r2SCAN+rVV10 gives polar orthorhombic (Pca21) ZrO2 with Sc on 6.25% of the cation sites, compensating vacancies on 1.56% of the O sites and uncompensated vacancies on 3.12% of the O sites (stress-free, one quasi-random Zr30Sc2O61 cell, lowest unconstrained path found for polarization reversal in 32 formula units) (remark: not checked against measurements; may be too high; the saddle is unconfirmed; its saddle is one of uniform reversal; a path that begins at a vacancy wasn't tried) a polarization switching barrier of 27.3 meV per formula unit. DFT-r2SCAN predicts that cation-codoped polar orthorhombic Hf0.5Zr0.5O2 containing Ge (6.25% of cation sites) and Ce (6.25% of cation sites) (σ = 0, Hf14Zr14Ge2Ce2O64 SQS (one configuration), monodomain, direction 1 = longest axis, direction 3 = +P defined from the fluorite structure) (remark: not checked against measurements) has an elastic constant C11 of 272 GPa, an elastic constant C22 of 371 GPa, an elastic constant C33 of 378 GPa, an elastic constant C23 of 134 GPa, an elastic constant C13 of 91 GPa and an elastic constant C12 of 107 GPa. r2SCAN ΔSCF gives an In atom (neighbours O at 2.09, 2.12, 2.14 and 2.22 Å; H at 1.79 Å; nearest metal Zn at 3.03 Å; 1.79 Å from the defect) at an O vacancy with one H 2.5 Å away (charge -1; as H on metal; the missing O was bonded to 2 In, 1 Ga and 1 Zn; the metals nearest to the vacant site are In at 1.8 Å, In at 1.9 Å, Ga at 2.3 Å, Zn at 2.5 Å and Zn at 3.7 Å) in amorphous mixed oxide of indium, gallium and zinc in the atomic proportions 1:3:2 (remark: not checked against measurements; a learned potential made the glass; metals trap two of the electrons, and in HSE06 such forms are almost never as stable as charge +1; without the cell's charged background, about 0.2 eV higher per unit of positive charge) a ΔE_B(In 3d) with respect to the pristine-film In average of -0.27 eV. LAK on r2SCAN geometries gives a Zn atom (neighbours O at 1.97, 2.01, 2.02 and 2.24 Å; nearest metal Ga at 2.97 Å; 2.05 Å from the defect) at an O vacancy holding one H (charge 0; as H on metal; the missing O was bonded to 1 In, 2 Ga and 1 Zn; nearest metals Ga at 1.9 Å, Zn at 2.1 Å, Ga at 2.5 Å, In at 2.7 Å and Ga at 3.3 Å) in amorphous mixed oxide of indium, gallium and zinc in the atomic proportions 2:3:1 (remark: not checked against measurements; a learned potential made the glass; it may ionize in a larger cell; the isotropic part lacks core polarization; this form is never the stable one in HSE06) an A_iso(⁶⁷Zn) of 151 MHz, a principal value of A(⁶⁷Zn) with the smallest magnitude of 145 MHz, a zinc-67 principal hyperfine parameter A of intermediate magnitude of 147 MHz and a principal ⁶⁷Zn hyperfine coupling constant of largest magnitude of 161 MHz.